DFT results

compound & space group & system & theory & average volume per atom [Å3/atom] \\
\hline
Cs2Mn3HfF12 & R-3m & - & PBE+U & 19.2 \\
CaCdSb$_2$Zn & P3m1, trigonal & biaxially strained by +1% in the (0001) plane & DFT (PBEsol) & 26.6 \\
TiYAl2O6 & P4/mmm & - & MACE-MPA-0 (machine-learned potential) & 9.9 \\
O$_6$STe & R-3, rhombohedral & - & DFT (PBEsol) & 9.6 \\